A (100)-oriented surface of AuCoGeSi in Pmn2₁ (film 3.6 angstroms in thickness) was studied in DFT (PBEsol), where its ⟨dNN⟩ equals 2.284 Å, its z_max − z_min of the slab's atomic positions equals 2.546 Å and its shortest interatomic contact equals 2.157 Å.